PBE predicts that an ultrathin sheet of tungsten disulfide (in-plane uniaxial ε = +1%, ⊥ shortest lattice translation) has a lowest q = 0 optical phonon frequency ν_opt (minus sign if imaginary) of 286.2 cm^-1.
PBE predicts that NiSi2 (Fm-3m) (-1.5% biaxial strain in the (001) plane) has a lowest q = 0 optical phonon frequency ν_opt (minus sign if imaginary) of 296.2 cm^-1.
PBE gives ordered Ba0.5Sr0.5GeO3 (P4/mmm) a lowest q = 0 optical phonon frequency ν_opt (minus sign if imaginary) of 114.3 cm^-1.
PBEsol predicts that CuAu-type In0.5Ga0.5As (+1% strain applied along the [110] axis) has a lowest q = 0 optical phonon frequency ν_opt (minus sign if imaginary) of 57.89 cm^-1.
PBE gives SnSi2O6 (C222) (same cell size and shape as TiSi2O6) a lowest q = 0 optical phonon frequency ν_opt (minus sign if imaginary) of -115.0 cm^-1 and an average ε_∞ of 2.577.
PBEsol predicts that Mg2GaVP4 (I-4) (under biaxial strain of +2% in the (100) plane) has a lowest q = 0 optical phonon frequency ν_opt (minus sign if imaginary) of 80.89 cm^-1.
rev-vdW-DF2 gives ordered W0.5Mo0.5STe (P-6m2) a lowest q = 0 optical phonon frequency ν_opt (minus sign if imaginary) of 30.30 cm^-1.
MACE-MPA-0 (machine-learned potential) predicts that CdSnS2 (P4/mmm) has a lowest q = 0 optical phonon frequency ν_opt (minus sign if imaginary) of 26.87 cm^-1.
r2SCAN gives Al2AsSb (P3m1) a lowest q = 0 optical phonon frequency ν_opt (minus sign if imaginary) of 45.75 cm^-1.
PBEsol predicts that an ultrathin sheet of WPBr has a lowest q = 0 optical phonon frequency ν_opt (minus sign if imaginary) of 148.9 cm^-1.
PBE predicts that tungsten carbide (Fm-3m) (under biaxial strain of -1% in the (110) plane) has a lowest q = 0 optical phonon frequency ν_opt (minus sign if imaginary) of 405.2 cm^-1.
PET-MAD-S 1.6 (machine-learned potential) gives InBNSb (R3m) a lowest q = 0 optical phonon frequency ν_opt (minus sign if imaginary) of 82.36 cm^-1.
PBE predicts that an ultrathin sheet of molybdenum diselenide (in-plane uniaxial ε = +2.4%, ⊥ shortest lattice translation) has a lowest q = 0 optical phonon frequency ν_opt (minus sign if imaginary) of 159.4 cm^-1.
PET-MAD-S 1.6+D3(BJ) (machine-learned potential) gives platinum disulfide (P-3m1) (under biaxial strain of +2% in the (0001) plane) (remark: doubtful: it relaxed to a cell whose proportions differ from the given one's by over 8%) a lowest q = 0 optical phonon frequency ν_opt (minus sign if imaginary) of 300.1 cm^-1.
PBE predicts that lanthanum disilicate (Fd-3m) ([001] axis strained by -2.4%, remaining dimensions unchanged) has a lowest q = 0 optical phonon frequency ν_opt (minus sign if imaginary) of 40.37 cm^-1.
LDA predicts that an ultrathin sheet of GeBiSbSe4 has a lowest q = 0 optical phonon frequency ν_opt (minus sign if imaginary) of 38.81 cm^-1.